Calculated properties

Formula & Space group & System & Theory & ΔE_sub [eV] \\
\hline
Ca2IrPd3Sn4 & P-4m2 & substitutional bismuth impurity at the tin site (Bi_Sn) (site 1 of 3), 1 in 16 & r2SCAN & 0.59 \\